Q: What does r2SCAN give for HfZr2TiNbN5 (Imm2)?
A: The formation energy is -1.8 eV/atom.

Task: estimate the SCAN result for the (100) face of PbK₂PCl (Cmmm) (6.5 Å film).
Answer: workfunction 2.5 eV

Task: estimate the PBE+rVV10L result for the (100) surface of TaNbO5 (Pmn21) (7.7 Å film) (remark: doubtful: it includes the strain energy of another functional's geometry).
Answer: surface energy 0.7 J m-2

Q: What does PBE give for the (110) surface of zinc-blende GaP (F-43m) (9.7 Å film)?
A: The computed minimum direct energy gap is 1.708 eV.
Measurements on bulk GaP (zincblende, F-43m) find a smallest direct gap of 2.78 eV (300 K).

Task: estimate the PBE+D3(BJ) result for TiHfS₂Se₂ (Cm).
Answer: computed energy gap 0.0 eV

Task: estimate the PBEsol result for GeSnO₄ (Pmmm).
Answer: VRH shear modulus G 98.20 GPa and Young's modulus (Voigt–Reuss–Hill average) 253.8 GPa

Task: estimate the LDA result for a freestanding sheet of gamma-indium monoselenide (R3m) (2 layers).
Answer: VBM depth below vacuum 5.9 eV

Task: estimate the PET-OMat-S (machine-learned potential) result for the (010) face of Sb₄SeTe₅ (Cm) (8.5 Å film).
Answer: surface energy 0.2 J m-2